First-principles data

GGA-PBEsol gives GaBP2 in R3m (remark: doubtful) a ⟨ε∞⟩ of 10.67, an average κL at 300 K of 52.77 W/(m K), a κL perpendicular to c at 300 K of 53.59 W/(m K), a κL,c(300 K) of 51.12 W/(m K), an average lattice thermal conductivity of the isotopically pure crystal at 300 K of 56.92 W/(m K) and a n_avg (long-wavelength limit, mean over directions) of 3.267.
GGA-PBEsol predicts that ordered Cd0.5Zn0.5Al1.5In0.5O4 in Cm has a ⟨ε∞⟩ of 4.033 and a n_avg (long-wavelength limit, mean over directions) of 2.008.
HLE16 gives Cs2GaCl5 in I4mm (on the lattice of Cs2InCl5) a ⟨ε∞⟩ of 2.094, a n_avg (long-wavelength limit, mean over directions) of 1.447 and a birefringence n∥ − n⊥ relative to the optic axis of -0.033.
r²SCAN gives Cu2GaBTe4 in I-4 (+0.5% axial strain in the [100] direction) (remark: doubtful) a ⟨ε∞⟩ of 11.32 and a n_avg (long-wavelength limit, mean over directions) of 3.365.
r²SCAN gives Ba2HfZrSi2O10 in P-1 a ⟨ε∞⟩ of 3.614 and a n_avg (long-wavelength limit, mean over directions) of 1.901.
GGA-PBEsol predicts that ordered CuScS1.5Te0.5 in C2 (remark: doubtful) has a ⟨ε∞⟩ of 14.54 and a n_avg (long-wavelength limit, mean over directions) of 3.813.
GGA-PBEsol predicts that ordered In1.5Ga0.5S2Te in P1 (remark: doubtful) has a ⟨ε∞⟩ of 7.356 and a n_avg (long-wavelength limit, mean over directions) of 2.712.
r²SCAN predicts that ordered In0.5Al0.25Ga0.25S in C2 (remark: doubtful) has a ⟨ε∞⟩ of 8.137 and a n_avg (long-wavelength limit, mean over directions) of 2.853.
r²SCAN gives CaC2 in P42/mnm a ⟨ε∞⟩ of 3.481, a n_avg (long-wavelength limit, mean over directions) of 1.866 and a birefringence n∥ − n⊥ relative to the optic axis of -0.076. Measurements on CaC2 (orthorhombic) find a size of the birefringence of 0.05. Measurements on CaC2 (tetragonal, I4/mmm) find a refractive index of 1.75 (at 589 nm, single value).
r2SCAN+D3(BJ)-ATM gives LiNbO2 in R3m a ⟨ε∞⟩ of 8.163 and a n_avg (long-wavelength limit, mean over directions) of 2.857.
GGA-PBEsol gives LaAlS2 in P21/m (remark: doubtful) a ⟨ε∞⟩ of 13.42 and a n_avg (long-wavelength limit, mean over directions) of 3.663.
r²SCAN gives Ag2CaPbBr6 in R3 a ⟨ε∞⟩ of 4.132 and a n_avg (long-wavelength limit, mean over directions) of 2.033.